Computed values

At the BEEF-vdW level, tetragonal Pt5Pd4Fe4 [I4/m] shows a net spin moment of 1.2 μB/atom.
According to LDA, monoclinic IrAg2PbF8 [P2/m] (remark: doubtful: the smearing may have much effect on the result) has a net spin moment of 0.0 μB/atom.
According to TASK, monoclinic Ni2CuPtFe [Pm] (Pm order with 47% unlike pairs) has a net spin moment of 0.9 μB/atom.
At the PBEsol+SOC level, cubic TiMnF6 [Fm-3m] shows a net spin moment of 0.6 μB/atom.
According to r2SCAN, tetragonal Al4PtNiCo4Ir2Ti4 [I-42m] (+2% uniaxial strain along [001]) has a net spin moment of 0.4 μB/atom.
At the BEEF-vdW level, orthorhombic FeWMn6 [Amm2] (remark: doubtful) shows a net spin moment of 0.8 μB/atom.
At the PBEsol level, tetragonal CoMn4Ta5 [P4/mmm] (remark: doubtful) shows a net spin moment of 0.1 μB/atom.
According to r2SCAN+rVV10, rhombohedral NiCrF6 [R-3] (-3% biaxial strain in the (0001) plane, other dimensions held) has a net spin moment of 0.0 μB/atom.
According to LDA, HfTiAu2 [C2/m] (+3.6% uniaxial strain along [100]) has a net spin moment of 0.3 μB/atom.
At the vdW-DF2 level, cubic Ni2GeO4 [Fd-3m] (-1.5% uniaxial strain along [110]) shows a net spin moment of 0.6 μB/atom.
According to MN15-L, Hf3VS8 [R-3m] (remark: doubtful) has a net spin moment of 0.1 μB/atom.
At the MS-B86bl level, Fe3N2 [I4/mmm] (spins alternating (100) planes) shows a net spin moment of 0.0 μB/atom.
At the AM05 level, tetragonal Bi2CuFeAg2O8 [P-4] shows a net spin moment of 0.2 μB/atom.
At the r2SCAN level, BaCoCu2 [R-3m] shows a net spin moment of 0.5 μB/atom.
According to HSE06, hexagonal CoKBr3 [P63/mmc] (spins ferromagnetic) has a net spin moment of 0.6 μB/atom.
According to LDA, tetragonal PtCoLaSi2 [P4/nmm] (on the lattice of LaIrPtSi2) has a net spin moment of 0.1 μB/atom.